Computed values

r2SCAN meta-GGA predicts that tungsten at the indium position in indium gallium zinc oxide (ZnInGaO₄) in R3m, #160 (remark: the spin is unsure) has a no. of unpaired electrons for defect charge +3 of 0.0, a no. of unpaired electrons for defect charge +2 of 1, a no. of unpaired electrons for defect charge +1 of 2, a W local moment for q = +2 (PAW sphere) of 0.84 Bohr magnetons and a W local moment for q = +1 (PAW sphere) of 1.70 Bohr magnetons.